DFT results

hexagonal gallium nitride, cadmium incorporated on the gallium sublattice (Cd_Ga), charge 0, spin 1/2, about Cs symmetry, nucleus: Ga with 4 N at 1.94 to 1.95 Å, 3.52 Å from the atom with the most spin by DFT-HSE06 (remark: the isotropic part lacks core polarization) => principal ⁶⁹Ga hyperfine value (smallest in size) -14.3 MHz, principal ⁶⁹Ga hyperfine value (middle in size) -15.4 MHz, principal ⁶⁹Ga hyperfine value (largest in size) -15.5 MHz